GGA-PBE run on W3Mo2 (0 1 0) surface (No. 69), 4.5 Å thick film finished: density of electronic states g(E) within roughly 0.2 eV on either side of the Fermi level = 0.998 states/eV per atom
BLYP run on PdNiGe2 (0 1 0) surface (No. 11), 7.0 Å thick film (remark: doubtful) finished: density of electronic states g(E) within roughly 0.2 eV on either side of the Fermi level = 0.425 states/eV per atom
r²SCAN run on IrPtSi2 (0 1 0) surface (No. 11), 8.9 Å thick film finished: density of electronic states g(E) within roughly 0.2 eV on either side of the Fermi level = 0.397 states/eV per atom
GGA-PBE run on Na2Au2PbGe (Cm), (010) surface, 9.3 Å film finished: density of electronic states g(E) within roughly 0.2 eV on either side of the Fermi level = 0.350 states/eV per atom
GGA-PBE run on Pt2SeTe3 (0 1 0) surface (No. 8), 8.0 Å thick film finished: density of electronic states g(E) within roughly 0.2 eV on either side of the Fermi level = 0.620 states/eV per atom
GGA-PBE run on PtNiSi2 (Pmn21) finished: density of electronic states g(E) within roughly 0.2 eV on either side of the Fermi level = 0.293 states/eV per atom
r²SCAN run on Ta3B2, (100) slab, around 9 Å in thickness finished: density of electronic states g(E) within roughly 0.2 eV on either side of the Fermi level = 0.478 states/eV per atom
r2SCAN+SOC run on Na2CdPb (No. 216) finished: density of electronic states g(E) within roughly 0.2 eV on either side of the Fermi level = 0.126 states/eV per atom
GGA-PBEsol run on Ti2CN (1 1 0) surface (No. 123), 8.5 Å thick film finished: density of electronic states g(E) within roughly 0.2 eV on either side of the Fermi level = 0.262 states/eV per atom
GGA-PBEsol run on WC-type NbN (11-20) surface, 8.8 Å thick film finished: density of electronic states g(E) within roughly 0.2 eV on either side of the Fermi level = 0.547 states/eV per atom
DFT-LDA run on Ca3Sr (No. 221) finished: density of electronic states g(E) within roughly 0.2 eV on either side of the Fermi level = 1.125 states/eV per atom
DFT-LDA run on B2 RuAl (Pm-3m), (110) surface, 10.6 Å film finished: density of electronic states g(E) within roughly 0.2 eV on either side of the Fermi level = 0.985 states/eV per atom
GGA-PBEsol run on NbCo3 (No. 194) finished: density of electronic states g(E) within roughly 0.2 eV on either side of the Fermi level = 0.999 states/eV per atom
GGA-PBE run on LiNb2O5 (Pmmn), (010) surface, 12.1 Å film finished: density of electronic states g(E) within roughly 0.2 eV on either side of the Fermi level = 0.222 states/eV per atom
RPBE run on HfVNiSi2 (1 0 0) surface (No. 119), 7.5 Å thick film finished: density of electronic states g(E) within roughly 0.2 eV on either side of the Fermi level = 0.899 states/eV per atom
GGA-PBEsol run on Ta2NbN3 (10-10) surface (No. 189), 4.5 Å thick film finished: density of electronic states g(E) within roughly 0.2 eV on either side of the Fermi level = 0.970 states/eV per atom
DFT-LDA run on ZrPtS2Te2 (No. 6) finished: density of electronic states g(E) within roughly 0.2 eV on either side of the Fermi level = 0.210 states/eV per atom
GGA-PBE run on W2Mo (1 0 0) surface (No. 12), 4.8 Å thick film finished: density of electronic states g(E) within roughly 0.2 eV on either side of the Fermi level = 1.858 states/eV per atom
rev-vdW-DF2 run on cubic ZrN (0 0 1) surface, 11.4 Å thick film finished: density of electronic states g(E) within roughly 0.2 eV on either side of the Fermi level = 0.352 states/eV per atom
GGA-PBEsol run on Ti2SiGe (0 1 0) surface (No. 12), 7.3 Å thick film finished: density of electronic states g(E) within roughly 0.2 eV on either side of the Fermi level = 0.889 states/eV per atom
GGA-PBE run on alpha-W (1 1 0) surface, 9.0 Å thick film finished: density of electronic states g(E) within roughly 0.2 eV on either side of the Fermi level = 0.728 states/eV per atom
r2SCAN+rVV10 run on CsCl-type VFe (1 1 0) surface, 8.0 Å thick film (remark: doubtful) finished: density of electronic states g(E) within roughly 0.2 eV on either side of the Fermi level = 0.914 states/eV per atom, near-EF spin polarization = -6.28 %, largest local magnetic moment (spin contribution) = 2.001 Bohr magnetons
DFT-LDA run on Ir5CoAl6 (0 1 0) surface (No. 65), 19.1 Å thick film finished: density of electronic states g(E) within roughly 0.2 eV on either side of the Fermi level = 0.297 states/eV per atom, largest local magnetic moment (spin contribution) = 0.000 Bohr magnetons
GGA-PBE run on MoP (P-6m2) finished: density of electronic states g(E) within roughly 0.2 eV on either side of the Fermi level = 0.383 states/eV per atom, Fermi-surface average of vF = 6.297 10⁵ m/s
GGA-PBE run on FeCo4 (1 0 0) surface (No. 12), 10.7 Å thick film finished: density of electronic states g(E) within roughly 0.2 eV on either side of the Fermi level = 0.965 states/eV per atom, near-EF spin polarization = -67.48 %, largest local magnetic moment (spin contribution) = 2.701 Bohr magnetons
r²SCAN run on Ti2NbN3 (0 0 1) surface (No. 139), 6.4 Å thick film finished: density of electronic states g(E) within roughly 0.2 eV on either side of the Fermi level = 0.328 states/eV per atom
DFT-LDA run on HfZrC2 (No. 123) finished: density of electronic states g(E) within roughly 0.2 eV on either side of the Fermi level = 0.144 states/eV per atom
PBE+D3(BJ) run on Hf2SSeTe2 (Cm), sheet, 2 layers (remark: doubtful) finished: density of electronic states g(E) within roughly 0.2 eV on either side of the Fermi level = 0.151 states/eV per atom
r2SCAN+SOC run on TiTaSi4 (0 1 0) surface (No. 38), 3.5 Å thick film finished: density of electronic states g(E) within roughly 0.2 eV on either side of the Fermi level = 0.737 states/eV per atom
GGA-PBEsol run on MnCoAlSi (F-43m), (110) surface, 5.9 Å film (remark: doubtful) finished: density of electronic states g(E) within roughly 0.2 eV on either side of the Fermi level = 1.409 states/eV per atom
GGA-PBEsol run on half-Heusler MgPtSb (F-43m), (110) surface, 6.7 Å film finished: density of electronic states g(E) within roughly 0.2 eV on either side of the Fermi level = 0.561 states/eV per atom
PBE+D3(BJ) run on NiSePS2 (C2) finished: density of electronic states g(E) within roughly 0.2 eV on either side of the Fermi level = 0.459 states/eV per atom, near-EF spin polarization = -0.24 %, largest local magnetic moment (spin contribution) = 1.092 Bohr magnetons